Computed values

Pb6Sn2Se5Te3 [Pm, monoclinic] | PBEsol | formation energy per atom -0.44 eV atom⁻¹
NiFeYSi2 [I-4m2, tetragonal] | PBEsol | formation energy per atom -0.84 eV atom⁻¹